Calculated properties

According to r2SCAN, a crystalline IrNi/amorphous Al2O3 gate stack, with 2 interfacial O atoms per nm² (remark: a learned potential made the glass) has a workfunction of the detached gate metal of 5.665 eV and an unrelaxed work of adhesion of 1.461 J m-2.